DFT results

According to HSE06, CdCu2O4 (I41/a) has a calculated smallest valence-to-conduction band separation at the same k-point of 1.76 eV. According to HSE06, Pt2Se2SiSn (R3) has a calculated smallest valence-to-conduction band separation at the same k-point of 1.42 eV. According to PBE0, Ti2O3F2 (C2/c) has a calculated smallest valence-to-conduction band separation at the same k-point of 5.24 eV, a crystallographic density D_x of 3.90 g/cm^3 and an energy relative to competing phases of 32 meV per atom. At the HSE06 level, AlHgRbSe3 (P21/c) shows a calculated smallest valence-to-conduction band separation at the same k-point of 3.12 eV. At the HSE06 level, LiInS2 (R-3m) shows a calculated smallest valence-to-conduction band separation at the same k-point of 2.84 eV. Measurements on LiInS2 (orthorhombic, Pna21) find a band gap of 3.57 eV (direct). At the HSE06 level, GaIn2Li3Te6 (I-42d) shows a calculated smallest valence-to-conduction band separation at the same k-point of 2.36 eV. At the HSE06 level, Be12Sn2O15 (P3m1) shows a calculated smallest valence-to-conduction band separation at the same k-point of 4.74 eV. According to r2SCANh, CsNbO13Ti3Zr2 (P-1) has a calculated smallest valence-to-conduction band separation at the same k-point of 4.72 eV, a crystallographic density D_x of 3.60 g/cm^3 and an energy relative to competing phases of 78 meV per atom.